First-principles data

- rhombohedral RuCo₃Si₄ (space group R3, rhombohedral), -2% biaxial strain in the (0001) plane: LDA density of states N(E) averaged over approximately EF ± 0.2 eV 0.694 states/eV per atom, spin polarisation near the Fermi level -6.54 %, maximum site-projected spin moment 0.081 Bohr magnetons
- hcp Cd (space group P6₃/mmc, hexagonal): PBEsol density of states N(E) averaged over approximately EF ± 0.2 eV 0.222 states/eV per atom, average vF 13.65 10⁵ m/s
- Ta2W3 (space group Fmmm), +1.2% biaxial strain in the (010) plane: PW91 density of states N(E) averaged over approximately EF ± 0.2 eV 0.551 states/eV per atom
- cubic LiMgPdHg (space group F4̄3m, cubic): r2SCAN density of states N(E) averaged over approximately EF ± 0.2 eV 0.335 states/eV per atom, average vF 10.05 10⁵ m/s
- hexagonal ordered Co₂Si₀.₅Ge₀.₅ (space group P6̄m2, hexagonal): r2SCAN+rVV10 density of states N(E) averaged over approximately EF ± 0.2 eV 0.858 states/eV per atom
- WC-type NbN (space group P6̄m2, hexagonal): rSCAN density of states N(E) averaged over approximately EF ± 0.2 eV 0.080 states/eV per atom
- trigonal TiNbAlC (space group P3̄m1, trigonal), +3.6% uniaxial strain along [0001], other dimensions held: SCAN density of states N(E) averaged over approximately EF ± 0.2 eV 0.286 states/eV per atom
- orthorhombic W₂O₅ (space group Cmmm, orthorhombic), +1% biaxial strain in the (001) plane, other dimensions held: optB88-vdW density of states N(E) averaged over approximately EF ± 0.2 eV 0.272 states/eV per atom, E_strained − E_unstrained 4.159 meV per atom, half-trace of the in-plane stress tensor (compression negative) 4.857 GPa
- hexagonal IrCuAl₆ (space group P6̄m2, hexagonal), at 2.5 GPa: PBE density of states N(E) averaged over approximately EF ± 0.2 eV 0.330 states/eV per atom
- tetragonal Ba₂CoTaO₆ (space group P4/mmm, tetragonal): PBE density of states N(E) averaged over approximately EF ± 0.2 eV 0.304 states/eV per atom, spin polarisation near the Fermi level -57.93 %, maximum site-projected spin moment 2.351 Bohr magnetons
- L12 Pd₃Au (space group Pm3̄m, cubic), +1% biaxial strain in the (110) plane: RPBE density of states N(E) averaged over approximately EF ± 0.2 eV 1.295 states/eV per atom
- trigonal Pb₂CGe (space group P3m1, trigonal): LAK density of states N(E) averaged over approximately EF ± 0.2 eV 0.260 states/eV per atom
- rhombohedral Sb (space group R3̄m, rhombohedral), +1% uniaxial strain along [11-20]: PBE (remark: doubtful) density of states N(E) averaged over approximately EF ± 0.2 eV 0.059 states/eV per atom
- D022 NbPd₃ (space group I4/mmm, tetragonal), +2.4% biaxial strain in the (100) plane: SCAN density of states N(E) averaged over approximately EF ± 0.2 eV 0.447 states/eV per atom, average vF 4.761 10⁵ m/s
- rocksalt ZrN, at 10 GPa: PW91+SOC density of states N(E) averaged over approximately EF ± 0.2 eV 0.329 states/eV per atom, average vF 10.22 10⁵ m/s
- hexagonal TaWNi₆ (space group P6̄m2, hexagonal): LAK density of states N(E) averaged over approximately EF ± 0.2 eV 0.561 states/eV per atom
- Ni3Zn3Sn2 (space group Pmm2), +2% uniaxial strain along [001]: PBE density of states N(E) averaged over approximately EF ± 0.2 eV 0.448 states/eV per atom, E_strained − E_unstrained 0.398 meV per atom, longitudinal stress in uniaxial tension (+) or compression (−) 0.473 GPa
- hexagonal NaPt₃C (space group P6/mmm, hexagonal): PBE density of states N(E) averaged over approximately EF ± 0.2 eV 0.222 states/eV per atom
- orthorhombic TaW₂ (space group Fmmm, orthorhombic), -0.75% biaxial strain in the (001) plane: LDA density of states N(E) averaged over approximately EF ± 0.2 eV 0.423 states/eV per atom, average vF 8.446 10⁵ m/s, E_strained − E_unstrained 2.598 meV per atom, half-trace of the in-plane stress tensor (compression negative) -3.563 GPa
- MoReS4, sheet, +2% biaxial strain in its plane: PBE density of states N(E) averaged over approximately EF ± 0.2 eV 0.573 states/eV per atom, E_strained − E_unstrained 5.439 meV per atom, mean normal membrane stress (tension positive) 1.220 N/m
- orthorhombic W₃Ta₃PtAg (space group Pmmm, orthorhombic), -0.75% biaxial strain in the (001) plane: vdW-DF density of states N(E) averaged over approximately EF ± 0.2 eV 0.830 states/eV per atom
- rhombohedral CdSnAs₂ (space group R3̄m, rhombohedral): PBE density of states N(E) averaged over approximately EF ± 0.2 eV 0.548 states/eV per atom, average vF 7.751 10⁵ m/s
- rhombohedral InAlPCl (space group R3m, rhombohedral), on the lattice of AuAlPCl: vdW-DF-cx density of states N(E) averaged over approximately EF ± 0.2 eV 0.136 states/eV per atom
- orthorhombic ZrTa₂NbN₄ (space group Cmmm, orthorhombic), at 3 GPa: PBE density of states N(E) averaged over approximately EF ± 0.2 eV 0.384 states/eV per atom